{"compound": "OH/H-terminated Si(100)-(2×1) (one of each per dimer, all OH on the same side of the dimer row)", "system": "reaction Mo(CO)6 → Mo(CO)5* + CO, 1.18 nm² cell", "method": "HSE06-D3(BJ)//r2SCAN+rVV10", "remark": "r2SCAN+rVV10 missed its lab check on barriers", "activation barrier (from the adsorbed state) [eV]": 1.36, "transition-state energy (relative to the separated reactants) [eV]": 0.79}
{"compound": "gas-phase reaction SiH3(NC4H8) → SiH3 + NC4H8", "system": "NC4H8: pyrrolidino", "method": "a collision-limit estimate on CCSD(T)//PBE0-D3(BJ)", "remark": "not checked against measurements", "log10 of an upper bound on the high-pressure rate constant in s⁻¹ (200 °C)": -22.1, "log10 of an upper bound on the high-pressure rate constant in s⁻¹ (300 °C)": -15.0, "log10 of an upper bound on the high-pressure rate constant in s⁻¹ (400 °C)": -10.0}
{"compound": "4H-SiC", "space_group": "P63mc", "system": "O on C's site next to P on Si's site, 4H polytype, charge +2, spin 1/2, on the hexagonal site of C and the quasi-cubic site of Si, about Cs symmetry", "method": "DFT-HSE06", "net spin on all the C atoms [electrons]": 0.26, "net spin on all the O atoms [electrons]": 0.09, "net spin on all the P atoms [electrons]": 0.50, "net spin on all the Si atoms [electrons]": 0.15}
{"compound": "clean monoclinic HfO2(-111) surface", "system": "one impact of a neutral 75 eV Ar atom, incident along the normal, aimed at a point 0.1 Å from the highest Hf atom, on a line that passes 1.69 Å from O at the top and 0.10 Å from Hf 0.9 Å below the top, slab at 0 K, at the moment of the greatest force on the projectile", "method": "r2SCAN+rVV10 on r2SCAN geometries", "remark": "not checked against measurements; the pseudopotentials make the closest collision's repulsion too high; one trajectory, not a mean", "potential energy (relative to the slab at rest and the projectile far away) [eV]": 61.93}
{"compound": "the aqueous equilibrium [In(H2O)6]³⁺ + C6H4O2²⁻ ⇌ [In(C6H4O2)(H2O)4]⁺ + 2 H2O", "system": "ligand, in any protonation state: catecholate", "method": "PBE0-D3(BJ)/SMD//B3LYP-D4 with no outer waters", "remark": "the same calculation in ωB97M-V/SMD missed its lab check; the method's mean absolute error on like measurements is 8.8 log units", "log10 of the binding constant at 25 °C": 38.5}
{"compound": "bare tungsten(110)", "system": "trichloro(cyclopentadienyl)hafnium adsorbed on a full inhibitor layer of acetic acid (bound by AcOH → C2H3O2* + ½ H2; 7.4 per nm²), less one molecule per cell,, 1.48 nm² cell", "method": "r2SCAN+rVV10", "remark": "not checked against measurements; a better pose may have been missed", "molecular adsorption energy (negative if bound) [eV]": -0.42}
{"compound": "the gas-phase reaction FeBr → Fe + Br", "method": "ωB97M-V//PBE0-D3(BJ)", "remark": "unsure, as CCSD(T) disagrees; a ground state's spin is unsure", "bond dissociation enthalpy at 298 K [kJ/mol]": 276.3, "Gibbs energy of reaction at 298 K and 1 bar [kJ/mol]": 248, "Gibbs energy of reaction at 500 K and 1 bar [kJ/mol]": 228, "Gibbs energy of reaction at 700 K and 1 bar [kJ/mol]": 209}
{"compound": "O at an interstitial site in amorphous In-Ga-Zn oxide (In:Ga:Zn = 2:3:1 at. ratio)", "system": "at a site where it rests at charge 0 as a peroxide ion, with O bonded to Ga at 1.95 Å, In at 2.11 Å, and O bonded to Ga at 2.09 Å, In at 2.17 Å, In at 2.27 Å", "method": "DD-PBE0", "remark": "a learned potential made the glass; not checked against measurements, and a related check on crystals missed; one site in one model", "transition level below conduction band (0/-2) [eV]": 1.61, "transition level above valence band (0/-2) [eV]": 2.14}
{"compound": "single Ru adatom at a type-A step edge (square microfacet) of Ru(0001) with every third edge atom replaced by Sn", "method": "transition-state theory on r2SCAN+rVV10 with PBEsol's prefactor", "remark": "this method missed its lab check on barriers; the adatom is metastable, as it's lower once it enters or rearranges the surface; the saddle is unconfirmed; functionals disagree on its spin; the slab's magnetism may be an artefact; the added element's arrangement is assumed", "rate per path of hopping along the step's foot (25 °C) [s⁻¹]": 1.8e-09, "rate per path of hopping along the step's foot (100 °C) [s⁻¹]": 3.9e-05, "rate per path of hopping along the step's foot (250 °C) [s⁻¹]": 3.4, "rate per path of hopping along the step's foot (400 °C) [s⁻¹]": 1900}
{"compound": "amorphous SiO2 slab bearing 4.1 surface Si-CH3 groups per nm²", "system": "reaction MoOCl4 → MoOCl4* (with its Mo=O added across a bond of the surface's Si, which opens), 1.45 nm² cell", "method": "HSE06-D3(BJ)//r2SCAN+rVV10", "remark": "not checked against measurements; may include the release of crowding strain; one patch of a glass that a learned potential made; the slab may have a lower form", "reaction energy (from the separated reactants to the adsorbed products) [eV]": 0.17}
{"compound": "the reaction HI* + O* → OH* + I* on Ni/Si-terminated NiSi(111)", "method": "r2SCAN+rVV10//rev-vdW-DF2", "remark": "the same calculation in rev-vdW-DF2 missed its lab check", "activation barrier from the separately adsorbed reactants [eV]": 0.11}
{"compound": "gas-phase DEA pathway from In(O2CH)2 to the fragment anion O2CH⁻ and its neutral counterpart In(O2CH)", "method": "PBE0-D3(BJ)//ωB97X-D3(BJ)", "remark": "not checked against measurements", "thermochemical threshold energy at 0 K [eV]": -1.26}